Compound  Symmetry  Method  Result
CsTlSbF₅  Cmcm  r2SCAN  energy above hull (E_hull) 16 meV per atom; cohesive energy (E_coh) 3.74 eV/atom; theoretical density 5.62 g/cc; formation enthalpy with spin-orbit coupling -2.496 eV/atom
Hf₃TaMn₈  P1  r2SCAN  magnetization M 0.00 μB per atom
V₁₄WRu  Cmmm  r2SCAN  DOS at the Fermi level (SOC included) 1.23 per eV per atom; binding energy per atom relative to free atoms (SOC included) 5.01 eV/atom
MgAg7Zn2Sb2  Cmmm  r2SCAN  antimony 5p occupation number per atom 4.1; occupied Sb 5p band centre relative to E_F -3.28 eV
Pd4PtZn5  P4/mmm  r2SCAN  average interband ε₂ between 800 and 2500 nm 13
CaZnPF  P4/nmm  r2SCAN  electron effective mass m* 0.29 m0
K₃ZnNi₂F₉  P3̄m1  r2SCAN+U  ΔH_f -2.73 eV/atom
Na3RuBr7  Cm  r2SCAN+rVV10  DOS effective mass m_d* of the conduction band 3.7 m0; 300 K effective density of conduction-band states N_C 1.8e+20 cm⁻³; energy offset of the next same-spin conduction band 0.07 eV; hole effective mass 4.7 m0; m*_DOS,h 4.1 m0; N_v at 300 K 2e+20 cm⁻³